Computed values

Q: What does HISS give for an O-vacancy defect close to the Al₂O₃-on-InP(001) interface (InP termination: In) (0.1 Å into the amorphous Al2O3 from interface 1, the upper cation-terminated (001) face of InP against Al2O3, at a site bonded to 1 Al + 2 In) (remark: one site in one model; shallow levels aren't counted; includes a wider rearrangement of the stack; a lower structure may be missing)?
A: The stable defect charge at EF − EV = 0, with EV that of InP is 2 e and the stable charge state at the CBM of InP is 0.00 e.

Task: estimate the HSE06 on r2SCAN geometries result for Si-doped BAs (F-43m, 5.7×10²⁰ cm⁻³, 1.56% of As sites substituted) (periodic array of neutral dopants, at the undoped r2SCAN lattice, no spin-orbit coupling) (remark: not checked against measurements).
Answer: impurity scattering potential for holes (rms matrix element times cell volume) at q = 0.57 Å⁻¹ and 0.35 eV from the valence band edge 27 eV Å³

Task: estimate the r²SCAN result for an O atom (bonded to 1 In, 1 Ga and 2 Zn; 3.64 Å from the defect) at an O vacancy holding one H (charge -1; as H on metal; the missing O was bonded to 1 In and 3 Zn; nearest metals Zn at 2.0 Å, Zn at 2.2 Å, In at 2.2 Å, Zn at 2.4 Å and Zn at 3.2 Å) in amorphous In-Ga-Zn oxide (In:Ga:Zn = 2:1:3) (remark: not checked against measurements; a learned potential made the glass; it may ionize in a larger cell; metals trap two of the electrons, and in HSE06 such forms are almost never as stable as charge +1; without the cell's charged background, about 0.2 eV higher per unit of positive charge; with the core hole its sign may differ).
Answer: O 1s XPS binding energy shift (initial-state approximation) referenced to the mean of all O sites in the defect-free film 0.13 eV and O 1s BE shift (initial state only, same atom, defective minus pristine) 0.02 eV

Task: estimate the GGA-PBEsol result for Bi segregated at the Σ9 (221)[1-10] symmetric tilt grain boundary in bcc Mo (one solute atom per 0.89 nm²) (remark: only its sign in r2SCAN was checked against measurements).
Answer: Rice-Wang strengthening energy per solute atom (positive = strengthening, negative = embrittling), solute in its most stable site on either fracture surface -2.86 eV

Task: estimate the optB88-vdW//rev-vdW-DF2 result for the reaction Rh(CH2CHCH2)3* → Rh(CH2CHCH2)2(CH2CHCH)* + H* on Rh(111) precovered with 10.2 O per nm² (1.57 nm² cell) (remark: the same calculation in rev-vdW-DF2 missed its lab check on clean surfaces' barriers; an adsorbed state may be short-lived).
Answer: activation barrier relative to the adsorbed reactant 0.78 eV

Q: What does B3LYP-D4/C-PCM give for the aqueous cleavage of the Si-O bond of SiF3-OAl(OH)3⁻ (a cluster model of a silicate of Al) by OH⁻ (3 further explicit waters, etchant at 1 mol/L, associative path) (remark: this method missed its lab check; continuum solvation is poor at so high a charge; the metal has fewer neighbors than in many solids, so may react far more easily than its film; the metal may hold too few waters; forms with a further bridge, which can be much lower, were left out)?
A: The increase in Gibbs energy at 25 °C across the pair of points setting the barrier in ωB97M-V is 80.5 kJ/mol.

Q: What does LC-ωPBE-D3(BJ)/SMD//B3LYP-D4 give for B–O bond breaking by HF₂⁻(aq) in the B(OH)₂-OSi(OH)₃ cluster model of borosilicate glass (no further explicit waters, etchant at 1 mol/L, associative path) (remark: this method missed its lab check; with so few waters the separated reactants lie too high, so the etchant seems too reactive)?
A: The relative Gibbs energy of the pre-reactive complex (25 °C, separated reactants as zero) is -4.1 kJ/mol, the G_rel of the B–F bond-forming, H-transfer transition state TS1 (25 °C, zero at separated reactants) is 27.9 kJ/mol, the Gibbs free energy of the intermediate (adduct) relative to the separated reactants at 25 °C is -6.7 kJ/mol, the ΔG‡ of the second TS (B–O scission with H transfer, 25 °C) measured from the separated reactants is 52.9 kJ/mol and the relative free energy of the product complex (PC) at 25 °C, with the sum of the isolated reactants set to zero is -20.6 kJ/mol.

Task: estimate the PBEsol on HSE06 geometries result for substitutional Hf on the In site next to a Zn antisite on the Ga site (HfIn–ZnGa) in indium gallium zinc oxide (InGaZnO₄) (space group P2/m) (Ga and Zn ordered in rows, charge +1, spin 1/2, on the In site with 6 O at a mean 2.19 Å, about Cs symmetry, nucleus: Zn with 5 O at 1.96 to 2.20 Å, 2.05 Å from the atom with the most spin, mean of 2 alike) (remark: not a gapped ground state in this method).
Answer: ⁶⁷Zn quadrupolar coupling constant CQ 10.6 MHz and spin density integrated over the atom's Voronoi cell 0.020 electrons